DFT results

Within r2SCAN ΔSCF on r2SCAN+rVV10 geometries, a surface Hf atom (bonded to 6 O, and to O of the adsorbate; 3.3 Å below the adsorbate-free surface's top heavy atom; one of 2 alike) beside intact adsorbed hexafluoroacetylacetone (enol) on amorphous HfO2 with 6.7 OH groups/nm² (adsorbed at an areal density of 0.84/nm²) (remark: its lab check passed, but had no case like this; one small patch, and a learned potential made the glass; at best metastable, as a reacted form is lower; a bond of the surface opens; less sure for a transition metal in a compound) is found to have a XPS chemical shift of Hf 4f7/2 from the substrate component of 0.48 eV, an initial-state component of the Hf 4f7/2 binding energy shift with respect to the substrate line of 0.47 eV and a relaxation contribution to the Hf 4f7/2 chemical shift with respect to the substrate peak of 0.01 eV. Within rev-vdW-DF2//r2SCAN+rVV10, hydroxylated β-Ga2O3(010), with 5.8 terminal OH and 5.8 bridging OH per nm², after adsorbing 0.7 HF per nm² (1.37 nm² cell) is found to have a vacuum potential energy step change from the unmodified surface, relative to the deep-slab potential of 0.23 eV. Within r2SCAN+rVV10, polar orthorhombic (Pca21) ZrO2 with Gd on 6.25% of the cation sites and compensating vacancies on 1.56% of the O sites ((111) film at +2% biaxial strain, one quasi-random Zr30Gd2O63 cell, single domain, axis 1 the long one and 3 along the polarization as counted from fluorite) (remark: not checked against measurements; functionals disagree widely) is found to have an effective piezoelectric coefficient d33,f of a clamped film along the film normal of 2.95 pm/V. Within r2SCAN+rVV10, the reaction Si-O + H2O → Si-OH + H-O of one molecule with one Si-O bond in amorphous-phase HfSiO4 (one site chosen for a low-lying TS, bond length 1.59 Å, attacked Si neighbors: 4 O, leaving O neighbors: 1 Si + 1 Hf, Si–O–Hf angle: 117°) (remark: barely checked against measurements; a learned potential made the glass; other bonds change too; probably about 0.2 eV too low, to judge by coupled cluster on molecules; the search is unsure in glasses with a metal; the attacked bond doesn't fully break) is found to have a transition-state energy relative to the gas-phase molecule and pristine glass of -0.43 eV. A Mo atom (in Cl3MoO; bonded to O and 3 Cl, and to 2 O of the surface) of reacted MoOCl4 (split into Cl3MoO (on Mo and O) and Cl (on Mo)) on p(2×1)-O/Mo(110) (0.5 ML, threefold hollow) (adsorbed at an areal density of 0.89/nm²) was studied in RPBE ΔSCF on r2SCAN+rVV10 geometries (remark: its lab check passed, but had no case like this; other products may be lower; less sure for a transition metal in a compound), where its binding energy E_b of the molybdenum 3d5/2 level with respect to the Fermi energy after calibration to one experimental line equals 229.34 eV and its XPS chemical shift of Mo 3d5/2 from the substrate component equals 1.45 eV. Within optB88-vdW//rev-vdW-DF2, CCN on the mixed cobalt/silicon-terminated CoSi (100) surface (remark: the same calculation in rev-vdW-DF2 missed its lab check) is found to have a formation energy relative to CH4(g), NH3(g) and H2(g) of 4.14 eV. the proton-assisted ligand exchange of aqueous [WO2Cl(OH)(H2O)2] with Cl⁻ ([WO2Cl(OH)(H2O)2] + Cl⁻ + H⁺ ⇌ [WO2Cl2(H2O)2] + H2O) was studied in LC-ωPBE-D3(BJ)/SMD//B3LYP-D4 with no outer waters and a literature proton hydration energy (remark: not checked against measurements, and ωB97M-V/SMD's mean absolute error on binding constants is 8.1 log units), where its log K_eq at 25 °C equals 3.9. gaseous Sn(OAc)2 was studied in PBE0-D3(BJ), where its permanent dipole moment equals 0.91 D, its HOMO energy level equals -7.22 eV, its calculated ε_LUMO − ε_HOMO equals 6.21 eV, its zero point energy equals 269.1 kJ mol⁻¹, its S⦵(298 K) equals 444 J/(mol K) and its harmonic IR peak position of the most intense band equals 1502 1/cm.